Calculated properties

## Bi2GaS4Cl in C2/m, no. 12
r²SCAN + spin-orbit coupling results
valence spin splitting: 0.00 meV
valence spin splitting coefficient α: 0.00 eV Å
conduction spin splitting: 0.00 meV
conduction spin splitting coefficient α: 0.00 eV Å

## MgTi2Co3 in P4/mmm, no. 123
DFT (r2SCAN) results
interband ε2 (0.5 eV): 35
interband ε2 (0.75 eV): 18
interband ε2 (1 eV): 14
interband ε2 (1.25 eV): 13
interband ε2 (1.5 eV): 14
interband ε2 (2 eV): 23

## TlSrIn2Br5 in Cmc21, no. 36
r²SCAN+rVV10 results
mean Bader basin volume (Tl): 35.0 Å³
mean Bader basin volume (Sr): 19.4 Å³
mean Bader basin volume (In): 34.1 Å³
mean Bader basin volume (Br): 41.2 Å³

## CeBiFe2O6 in Pc, no. 7
r²SCAN+U results
sizes of spin moments (with spin-orbit coupling, Ce): 0.93 μB
sizes of spin moments (with spin-orbit coupling, Fe): 3.91 μB
net spin moment (with spin-orbit coupling): 0.99 μB per formula unit

## CaRuO3 in Cmcm
r²SCAN shifted to the HSE06 gap results
refractive index at 589 nm (along a): 2.62
refractive index at 589 nm (along b): 2.43
refractive index at 589 nm (along c): 3.29

## Y6CoCl10 in P-1, no. 2
r²SCAN+rVV10 results
electron density of states mass: 11 m_e
effective density of conduction states at 300 K: 8.6e+20 per cm³
distance to the next conduction band of its spin: 0.49 eV
hole mass: 1.9 m_e
hole density of states mass: 1.9 m_e
effective density of valence states at 300 K: 6.4e+19 per cm³

## Nb2MoO6 in C2/m, no. 12
r²SCAN+U results
gap slope with pressure: -4.7 meV/GPa
calculated gap slope with log volume: 0.98 eV
calculated least direct gap slope with log volume: 0.48 eV
log moment slope with log volume: 0.50
hydrostatic bulk modulus: 206 GPa

## Sc11Ir4In9 in Cmmm, no. 65, recoil-free γ-ray resonance absorption by iridium-193
DFT (r2SCAN) results
isomer shift against Ir metal (Ir): 1.39 mm/s

## MnGa2TeS3 in P1, no. 1
DFT (r2SCAN) results
mean Bader basin volume (Mn): 15.0 Å³
mean Bader basin volume (Ga): 13.9 Å³
mean Bader basin volume (Te): 38.9 Å³
mean Bader basin volume (S): 29.6 Å³

## VMo2Cr in F-43m, no. 216
DFT (r2SCAN) results
net moment: 0.13 μB per atom

## ZrSeSI2 in P-1, no. 2
r²SCAN+rVV10 results
hole mass (at 19° from [1−1−1]): 0.68 m_e
hole mass (at 23° from [1−10]): 1.6 m_e
hole mass (at 12° from [11−1]): 3.0 m_e

## Hf2ON2 in C2/m, no. 12
r²SCAN shifted to the HSE06 gap results
refractive index at long wavelengths: 2.55
electronic permittivity: 6.50
refractive index at 589 nm: 2.65
birefringence at long wavelengths: 0.105
birefringence at 589 nm: 0.129
Abbe number: 20

## Au4Ga3Sn in Pmm2
DFT (r2SCAN) results
unscreened plasma energy of free electrons: 6.59 eV
least unscreened plasma energy over polarisations: 5.24 eV
lowest plasmon: 12.32 eV
plasmonic quality −ε1/ε2 at 633 nm: 1.0
sunlight absorbed by an opaque piece: 21 %
daylight through a 10 nm film: 16 %

## SrNiPdIn5 in Imm2, no. 44
DFT (r2SCAN) results
electrons per atom (filled shells, Ni 3d): 9.0
band centre from the Fermi level (filled shells, Ni 3d): -1.66 eV
electrons per atom (filled shells, Pd 4d): 9.4
band centre from the Fermi level (filled shells, Pd 4d): -3.38 eV
electrons per atom (filled shells, In 5s): 1.1
band centre from the Fermi level (filled shells, In 5s): -5.63 eV

## Cs3Pb2PaS6 in C2/m
r²SCAN+rVV10 results
hole mass (at 3° from a): 0.63 m_e
hole mass (along b): 0.74 m_e
hole mass (at 3° from the normal to the ab plane): 16 m_e

## YRuRh2C in P4/mmm
DFT (r2SCAN) results
remark: metallic, and in good metals electrons carry most of the heat
bulk over shear modulus: 2.29
longitudinal sound speed: 6.03 km/s
transverse sound speed: 3.17 km/s
mean sound speed: 3.54 km/s
Debye temperature: 435 K
minimum lattice thermal conductivity: 1.2 W/(m K)

## InTi4S8 in R-3m
DFT (r2SCAN) results
mean Bader basin volume (In): 21.4 Å³
mean Bader basin volume (Ti): 8.9 Å³
mean Bader basin volume (S): 27.2 Å³

## double perovskite Ba2YSbO6
DFT (r2SCAN) results
mean Bader basin volume (Ba): 22.8 Å³
mean Bader basin volume (Y): 11.8 Å³
mean Bader basin volume (Sb): 8.7 Å³
mean Bader basin volume (O): 14.0 Å³

## Cr2GaC in R-3m, no. 166
DFT (r2SCAN) results
electrons per atom (filled shells, Cr 3d): 5.0
band centre from the Fermi level (filled shells, Cr 3d): -2.68 eV
electrons per atom (filled shells, Ga 4s): 1.1
band centre from the Fermi level (filled shells, Ga 4s): -6.53 eV
electrons per atom (filled shells, Ga 4p): 2.2
band centre from the Fermi level (filled shells, Ga 4p): -3.51 eV

## Ca6Au2Ga in Fmmm
DFT (r2SCAN) results
field gradient Vzz (Ga): 1.22 ×10²¹ V/m²
field gradient's asymmetry (Ga): 0.70
quadrupole coupling size (Ga): 5.05 MHz
highest NQR line (Ga): 2.73 MHz

## 3R-ZrCl2 in R3m
r²SCAN+rVV10 results
mean Bader charge (Zr): 1.44 e
mean Bader charge (Cl): -0.72 e

## CaGe3 in I4/mmm, no. 139
DFT (r2SCAN) results
colour CIELAB (L*): 83
colour CIELAB (a*): 5
colour CIELAB (b*): 0.00
colour CIELAB (C*): 5

## LaIrPdGe2 in P4/nmm
DFT (r2SCAN) results
volume: 19.2 Å³ per atom

## SrCaSb2As2 in Pm, no. 6
r²SCAN+rVV10 results
elastic constant (C11): 88.1 GPa
elastic constant (C12): 38.6 GPa
elastic constant (C13): 26.7 GPa
elastic constant (C22): 92.1 GPa
elastic constant (C23): 11.3 GPa
elastic constant (C33): 71.2 GPa